According to r2SCAN+rVV10, magnesium indium telluride (MgIn2Te4) (I-4) (temperature: 300 K) has a lattice thermal conductivity κL in the a direction of 2.6 W m⁻¹ K⁻¹, a b-axis lattice thermal conductivity of 2.6 W m⁻¹ K⁻¹ and a LTC along the c-axis of 3.2 W m⁻¹ K⁻¹. At the r2SCAN+rVV10 level, Sn2TeAt2 (R-3m) (temperature: 300 K) shows a lattice thermal conductivity κL in the a direction of 1.2 W m⁻¹ K⁻¹, a b-axis lattice thermal conductivity of 1.2 W m⁻¹ K⁻¹ and a LTC along the c-axis of 0.49 W m⁻¹ K⁻¹. At the DFT (r2SCAN) level, Gd5Lu3O12 (I212121) (temperature: 600 K) shows a lattice thermal conductivity κL in the a direction of 5.0 W m⁻¹ K⁻¹, a b-axis lattice thermal conductivity of 5.1 W m⁻¹ K⁻¹ and a LTC along the c-axis of 4.9 W m⁻¹ K⁻¹. At the DFT (r2SCAN) level, CuBSeS (I212121) (temperature: 300 K) shows a κph of 6.9 W m⁻¹ K⁻¹, an isotopically pure κph of 7.0 W m⁻¹ K⁻¹, a phonon thermal conductivity κph in grains of size 100 nm of 3.2 W m⁻¹ K⁻¹, a lattice thermal diffusivity (D_lat) of 3.1 mm²/s, a volumetric heat capacity at constant volume of 2.21 MJ/(m³ K) and a heat-capacity-weighted anharmonic phonon linewidth as a percentage of frequency of 1.9. At the r2SCAN+rVV10 level, germanium disulfide (GeS2) (Ibam) (temperature: 600 K) shows a κph of 3.0 W m⁻¹ K⁻¹, an isotopically pure κph of 3.1 W m⁻¹ K⁻¹, a phonon thermal conductivity κph in grains of size 100 nm of 2.6 W m⁻¹ K⁻¹, a lattice thermal diffusivity (D_lat) of 2.0 mm²/s, a volumetric heat capacity at constant volume of 1.55 MJ/(m³ K) and a heat-capacity-weighted anharmonic phonon linewidth as a percentage of frequency of 5.5. According to DFT (r2SCAN), La8O8Te3Se (P4/mmm) (at 600 K) has a lattice thermal conductivity κL in the a direction of 3.8 W m⁻¹ K⁻¹, a b-axis lattice thermal conductivity of 3.8 W m⁻¹ K⁻¹ and a LTC along the c-axis of 1.1 W m⁻¹ K⁻¹. At the r2SCAN+rVV10 level, ordered Ga0.875Al0.125Sb (F-43m) (temperature: 300 K) shows a κph of 35 W m⁻¹ K⁻¹, an isotopically pure κph of 36 W m⁻¹ K⁻¹, a phonon thermal conductivity κph in grains of size 100 nm of 8.5 W m⁻¹ K⁻¹, a lattice thermal diffusivity (D_lat) of 26 mm²/s, a volumetric heat capacity at constant volume of 1.37 MJ/(m³ K) and a heat-capacity-weighted anharmonic phonon linewidth as a percentage of frequency of 0.47. According to r2SCAN+rVV10, MgGeSb2 (I-42d) (at 600 K) has a lattice thermal conductivity κL in the a direction of 3.4 W m⁻¹ K⁻¹, a b-axis lattice thermal conductivity of 3.4 W m⁻¹ K⁻¹ and a LTC along the c-axis of 3.4 W m⁻¹ K⁻¹. At the r2SCAN+rVV10 level, UO2(OH)2 (Cmce) (at 300 K) shows a lattice thermal conductivity κL in the a direction of 8.4 W m⁻¹ K⁻¹, a b-axis lattice thermal conductivity of 5.8 W m⁻¹ K⁻¹ and a LTC along the c-axis of 7.1 W m⁻¹ K⁻¹. At the DFT (r2SCAN) level, ordered Mg0.5Cd0.5S (P-4m2) (temperature: 300 K) shows a κph of 12 W m⁻¹ K⁻¹, an isotopically pure κph of 12 W m⁻¹ K⁻¹, a phonon thermal conductivity κph in grains of size 100 nm of 6.1 W m⁻¹ K⁻¹, a lattice thermal diffusivity (D_lat) of 7.7 mm²/s, a volumetric heat capacity at constant volume of 1.56 MJ/(m³ K) and a heat-capacity-weighted anharmonic phonon linewidth as a percentage of frequency of 1.3. According to DFT (r2SCAN), ZnInRhO4 (Imma) (temperature: 300 K) has a κph of 22 W m⁻¹ K⁻¹, an isotopically pure κph of 22 W m⁻¹ K⁻¹, a phonon thermal conductivity κph in grains of size 100 nm of 9.6 W m⁻¹ K⁻¹, a lattice thermal diffusivity (D_lat) of 8.0 mm²/s, a volumetric heat capacity at constant volume of 2.70 MJ/(m³ K) and a heat-capacity-weighted anharmonic phonon linewidth as a percentage of frequency of 0.81. At the r2SCAN+U level, Ca2MnTiO6 (P21/c) (temperature: 600 K) shows a lattice thermal conductivity κL in the a direction of 3.9 W m⁻¹ K⁻¹, a b-axis lattice thermal conductivity of 3.8 W m⁻¹ K⁻¹ and a LTC along the c-axis of 4.0 W m⁻¹ K⁻¹. At the DFT (r2SCAN) level, KSnPS4 (P21/c) (temperature: 300 K) shows a κph of 0.44 W m⁻¹ K⁻¹, an isotopically pure κph of 0.44 W m⁻¹ K⁻¹, a phonon thermal conductivity κph in grains of size 100 nm of 0.42 W m⁻¹ K⁻¹, a lattice thermal diffusivity (D_lat) of 0.32 mm²/s, a volumetric heat capacity at constant volume of 1.37 MJ/(m³ K) and a heat-capacity-weighted anharmonic phonon linewidth as a percentage of frequency of 8.0. At the r2SCAN+rVV10 level, BaSrMgAs2 (Cmc21) (temperature: 600 K) shows a κph of 1.1 W m⁻¹ K⁻¹, an isotopically pure κph of 1.1 W m⁻¹ K⁻¹, a phonon thermal conductivity κph in grains of size 100 nm of 0.85 W m⁻¹ K⁻¹, a lattice thermal diffusivity (D_lat) of 0.79 mm²/s, a volumetric heat capacity at constant volume of 1.35 MJ/(m³ K) and a heat-capacity-weighted anharmonic phonon linewidth as a percentage of frequency of 3.8. At the DFT (r2SCAN) level, In2GeS4 (Pnma) (temperature: 300 K) shows a κph of 2.2 W m⁻¹ K⁻¹, an isotopically pure κph of 2.3 W m⁻¹ K⁻¹, a phonon thermal conductivity κph in grains of size 100 nm of 1.6 W m⁻¹ K⁻¹, a lattice thermal diffusivity (D_lat) of 1.3 mm²/s, a volumetric heat capacity at constant volume of 1.69 MJ/(m³ K) and a heat-capacity-weighted anharmonic phonon linewidth as a percentage of frequency of 2.4. According to DFT (r2SCAN), Li3Ga(BO3)2 (P-1) (temperature: 300 K) has a κph of 5.2 W m⁻¹ K⁻¹, an isotopically pure κph of 5.2 W m⁻¹ K⁻¹, a phonon thermal conductivity κph in grains of size 100 nm of 3.6 W m⁻¹ K⁻¹, a lattice thermal diffusivity (D_lat) of 1.9 mm²/s, a volumetric heat capacity at constant volume of 2.68 MJ/(m³ K) and a heat-capacity-weighted anharmonic phonon linewidth as a percentage of frequency of 2.5.